First-principles data

SrMg2P2O8 (R3m)
functional: DFT-PBEsol
conduction-band effective mass: 0.45 m_0

Ti5Cu3Al2 (#156)
functional: PET-OMat-S (machine-learned potential)
wavenumber of the lowest-lying optical phonon at the Brillouin zone centre (negative if imaginary): 37.63 cm^-1

Rb2K2ZnBi2 (R-3m)
functional: DFT-PBEsol
bulk modulus B_0: 12 GPa

HfRhCoGa (F-43m)
functional: rMS-RPBEl
DOS within ~0.2 eV of E_F: 0.291 states/eV per atom
Fermi-surface average of v_F: 4.728 10⁵ m/s
spin polarisation of the electronic states near the Fermi level: 93.70 %
largest local magnetic moment (spin contribution): 1.117 μ_B

MgCdHg2Se4 (#2), (010) biaxial strain, ε = -2.4%
functional: DFT-r2SCAN
calculated direct gap E_g,dir: 1.676 eV

C8H12S4 (#2)
functional: B1WC
calculated direct gap E_g,dir: 2.798 eV

KTcBr6 (R-3)
functional: PET-OMat-S (machine-learned potential)
wavenumber of the lowest-lying optical phonon at the Brillouin zone centre (negative if imaginary): 26.79 cm^-1

HfNiGe (P21/m)
functional: DFT-r2SCAN
ΔE (vs. Pnma phase): 4.77 meV per atom

Zr8SiC3 (R-3m), at 8 GPa
functional: DFT-PBEsol
DOS within ~0.4 eV of E_F: 0.561 states/eV per atom

B4BiAsSb2 (#38), (001) biaxial strain, ε = -0.8%
functional: GW (G0W0@HSE06)
calculated direct gap E_g,dir: 1.162 eV
median ħω of optical transitions: 5.457 eV

Nb (#66)
functional: OFR2
DOS within ~0.2 eV of E_F: 1.065 states/eV per atom

CuAlSTe (#24)
functional: DFT-r2SCAN
calculated direct gap E_g,dir: 1.140 eV

Ag4Sn3Se8 (#166), (11-20) biaxial strain, ε = -1.6%
functional: DFT-r2SCAN
lattice strain Δd/d_0 of the (11-20) planes: 1.719 %

KCu4S3 (#123)
functional: MACE-MPA-0 (machine-learned potential)
atomic volume: 17.9 Å3/atom

Pt2PdTeSe5 (#8)
functional: DFT-r2SCAN
remark: doubtful: it relaxed to a cell whose proportions differ from the given one's by over 8%
atomic volume: 22.1 Å3/atom

AuCdSb (P213)
functional: DFT-r2SCAN
calculated band-gap energy: 0.00 eV